formula	method	shortest distance across [Å]	interface dipole [eV]
Ge₄As₂Te₇(0001) with a triiron aluminide (111) overlayer	r2SCAN+rVV10	2.52	-0.599
Fm-3m Al(110) on Cmce BaB2Se6(001)	r2SCAN+rVV10	2.42	-0.424
hexagonal molybdenum ditelluride (0001) with a vanadium aluminum carbide (0001) overlayer	r2SCAN+rVV10	2.61	0.502
lead sulfide (111) with a dinickel boride (110) overlayer	r2SCAN+rVV10	2.13	1.34
Fm-3m Ag(110) on P63/mmc InGaO3(11-20), fit 2	r2SCAN+rVV10	2.30	-0.155
Fm-3m CoSi2(110) on R32 Ga7Te10(01-12)	r2SCAN+rVV10	2.27	-0.0130
Fm-3m TaN(100) on Fm-3m KBr(100)	r2SCAN+rVV10	3.06	0.788
gallium phosphide (110) with a titanium diboride (0001) overlayer	r2SCAN+rVV10	2.41	0.301
SrCuAs(101̄0) with a palladium silicide (101̄0) overlayer	r2SCAN+rVV10	2.27	1.04
P63/mmc Hf(0001) on P63mc BeO(0001)A	r2SCAN+rVV10	2.15	0.178
zinc selenide (110) with a platinum(110) overlayer	r2SCAN+rVV10	2.40	0.364
strontium metatantalate (100) with a titanium aluminide (101) overlayer	r2SCAN+rVV10	1.86	1.16
SmSF(001) with a cobalt aluminide (110) overlayer	r2SCAN+rVV10	2.20	-0.0975
rhombohedral lanthanum aluminate (112̄0) with a V₈N(100) overlayer	r2SCAN+rVV10	1.97	1.52
tricalcium tungstate (010) with a MnIr(112) overlayer	r2SCAN+rVV10	1.82	0.350
Fm-3m Rh2P(100) on Pm-3m RbCaF3(100), fit 2	r2SCAN+rVV10	2.40	2.47
lead(II) oxide (100) with a platinum(111) overlayer	r2SCAN+rVV10	2.74	2.15
zinc aluminate (100) with an erbium(101̄0) overlayer	r2SCAN+rVV10	2.12	-0.948
orthorhombic barium titanate (010) with a nickel monoaluminide (110) overlayer	r2SCAN+rVV10	1.81	1.25
silver indium selenide (110) with a titanium nitride (100) overlayer	r2SCAN+rVV10	2.58	-2.30
MgTe₂O₅(110) with a palladium(100) overlayer, coincidence cell 2	r2SCAN+rVV10	2.09	-0.394
P63/mmc NbSe2(0001) on P-3m1 CaZn2As2(0001)	r2SCAN+rVV10	2.68	1.15
P4/mmm TaRu(110) on Cmc21 Mg2PN3(100)	r2SCAN+rVV10	2.06	2.76
CdZnTe₂(100) [zincblende (110)] with an AuZn(110) overlayer	r2SCAN+rVV10	2.70	0.293
Fm-3m Ag(111) on P-3m1 CaCd2P2(10-11), fit 3	r2SCAN+rVV10	2.68	1.02
magnesium tantalate (100) with a copper(111) overlayer	r2SCAN+rVV10	1.98	-0.261
hafnium silicate (100) with a rhodium silicide (111) overlayer	r2SCAN+rVV10	1.69	0.00982
Cmc21 BaZnF4(010) on Pn-3m Cu2O(110)	r2SCAN+rVV10	1.93	-0.508
Pm-3m LaSn3(100) on I4/mmm Ba4As2O(001)	r2SCAN+rVV10	2.77	1.36
silver thiophosphate (100) with a Nb₄N₅(100) overlayer	r2SCAN+rVV10	2.39	-2.14
potassium tetrachloroplatinate (001) with a titanium nitride (100) overlayer	r2SCAN+rVV10	2.63	1.27
CsHgF₃(100) with an osmium(0001) overlayer	r2SCAN+rVV10	2.00	0.930